Calculated properties

According to BEEF-vdW, neutral V_S (site 1 of 2) in Ge7S2SeTe4 (space group Cm, no. 8) (vs. pure elements, 42 atoms/cell) (remark: doubtful: it includes the strain energy of another functional's geometry) has a formation enthalpy of 1.66 eV.
According to r2SCAN meta-GGA, a neutral Hf vacancy in Hf2Pt9Bi (space group P4/mmm) (24-atom cell, from the pure elements) has a formation enthalpy of 4.68 eV.
At the r2SCAN meta-GGA level, a neutral Pd vacancy (next to 1 Al, 7 Au and 5 Pd) in Pd6Au5Al (space group Immm) (24-atom cell, from the pure elements) shows a formation enthalpy of 0.97 eV.
According to r2SCAN meta-GGA, neutral V_O (next to 1 Cu and 3 In) in copper indium aluminum oxide CuIn4AlO8 (space group F-43m, no. 216) (vs. pure elements, 28 atoms/cell) has a formation enthalpy of 3.72 eV.
At the DFT (PBEsol) level, a neutral H interstitial in Lu2GeSiO7 (space group Cm) (33-atom cell, from the pure elements) shows a formation enthalpy of 2.43 eV.
At the r2SCAN meta-GGA level, neutral Zn_Pt in intermetallic NbRhPtZn (space group I-4m2, no. 119) (vs. pure elements, 32 atoms/cell) shows a formation enthalpy of 1.59 eV.
At the HSE06 hybrid DFT level, neutral V_Sc in calcium scandium sulfide CaScS2 (space group R-3m, no. 166) (vs. pure elements, 28 atoms/cell) (remark: doubtful: it includes the strain energy of another functional's geometry) shows a formation enthalpy of 1.16 eV.
At the r2SCAN meta-GGA level, a neutral Y vacancy in Mg5Y (space group R32) (24-atom cell, Mg-rich) shows a formation enthalpy of 0.95 eV.
According to DFT (PBEsol), neutral V_S (next to 4 Mo) in Chevrel-phase Mo6YS8 (vs. pure elements, 30 atoms/cell) has a formation enthalpy of 3.73 eV.
According to r2SCAN meta-GGA, neutral V_Al (next to 8 Al and 4 Ta) in intermetallic TiTaAl4 (space group I-4m2, no. 119) (vs. pure elements, 24 atoms/cell) has a formation enthalpy of 1.70 eV.
At the DFT (PBEsol) level, neutral H_i in intermetallic BaCo2Ga9 (space group P6/mmm, no. 191) (vs. pure elements, 24 atoms/cell) shows a formation enthalpy of 0.31 eV.
According to DFT (PBEsol), a neutral Al vacancy in YAlO3 (space group R-3c) (40-atom cell, from the pure elements) has a formation enthalpy of 12.36 eV.
According to PET-OMat-S (machine-learned potential), a neutral Au vacancy (site 1 of 3) in Mg4Au5Al (space group P4/mmm) (40-atom cell, from the pure elements) has a formation enthalpy of 1.28 eV.
At the DFT (PBEsol) level, neutral V_Te (site 1 of 6) in ordered Cd0.625Zn0.375Se0.25Te0.75 (space group R3m, no. 160) (vs. pure elements, 48 atoms/cell) shows a formation enthalpy of 2.07 eV.
According to r²SCAN+rVV10, a neutral In vacancy (site 2 of 3) in CoIn6 (space group P4/mmm) (28-atom cell, In-rich) has a formation enthalpy of 0.25 eV.
At the r2SCAN meta-GGA level, neutral V_Pt (14-fold site) in platinum nickel germanide Pt3Ni4Ge4 (space group P3m1, no. 156) (vs. pure elements, 33 atoms/cell) shows a formation enthalpy of 0.75 eV.
According to HSE06 hybrid DFT, neutral V_Cd in cadmium indium gallium oxide CdInGaO4 (space group Cm, no. 8) (vs. pure elements, 28 atoms/cell) (remark: doubtful: it includes the strain energy of another functional's geometry) has a formation enthalpy of 5.94 eV.
According to r2SCAN meta-GGA, neutral Al_i in thallium manganese aluminum fluoride TlMnAlF6 (space group P312, no. 149) (vs. pure elements, 27 atoms/cell) has a formation enthalpy of 2.06 eV.
According to DFT (PBEsol), neutral H_i in SnPd2Te3Se3 (space group Cm, no. 8) (vs. pure elements, 27 atoms/cell) has a formation enthalpy of 0.40 eV.
According to HSE06 hybrid DFT, a neutral He interstitial in Si (space group P21/m) (36-atom cell, from the pure elements) has a formation enthalpy of 0.26 eV.
According to r2SCAN meta-GGA, neutral Sc_Ru in intermetallic Sc4RuRh2Sn (space group R-3m, no. 166) (vs. pure elements, 32 atoms/cell) has a formation enthalpy of 2.34 eV.
At the r²SCAN+rVV10 level, neutral V_F in mercury manganese fluoride HgMnF6 (space group R-3, no. 148) (vs. pure elements, 32 atoms/cell) shows a formation enthalpy of 3.14 eV.
At the HSE06 hybrid DFT level, neutral V_Pt in intermetallic PtZn3 (space group Pm-3m, no. 221) (in the zinc-rich limit, using a cell of 32 atoms) (remark: doubtful: it includes the strain energy of another functional's geometry) shows a formation enthalpy of 0.08 eV.
According to SG4, neutral V_Cu in intermetallic BaPd2Cu3 (space group P6/mmm, no. 191) (vs. pure elements, 36 atoms/cell) (remark: doubtful: it includes the strain energy of another functional's geometry) has a formation enthalpy of 1.11 eV.